Computed values

* silicon in place of an zirconium atom in amorphous ZrB₂, average over sites: RPBE on r2SCAN geometries (remark: not checked against measurements; a learned potential made the glass; some hops end in hardly any well; sites were chosen for an easy hop of the host's atom) E_m into a neighbouring V_Zr 0.55 eV
* Pt on Zr's site in amorphous Ru50Zr50, mean over sites: RPBE on r2SCAN geometries (remark: not checked against measurements; a learned potential made the glass; some hops end in hardly any well; only 1 site gave a value; sites were chosen for an easy hop of the host's atom) E_m into a neighbouring V_Zr 0.43 eV